First-principles data

Q: What does r2SCAN give for CoIrAl2 in Fm-3m?
A: The reflectance (450 nm) is 45 %, the reflectance (550 nm) is 47 %, the reflectance (633 nm) is 52 % and the reflectance (650 nm) is 54 %.

Task: estimate the r2SCAN result for Sc4Pt5In in P4/mmm.
Answer: reflectance (450 nm) 27 %, reflectance (550 nm) 53 %, reflectance (633 nm) 61 % and reflectance (650 nm) 62 %

Q: What does r2SCAN give for ScCuIn2 in I4/mmm?
A: The reflectance (450 nm) is 59 %, the reflectance (550 nm) is 61 %, the reflectance (633 nm) is 59 % and the reflectance (650 nm) is 59 %.

Task: estimate the r2SCAN result for SrZnAl in Cmce.
Answer: reflectance (450 nm) 29 %, reflectance (550 nm) 56 %, reflectance (633 nm) 73 % and reflectance (650 nm) 74 %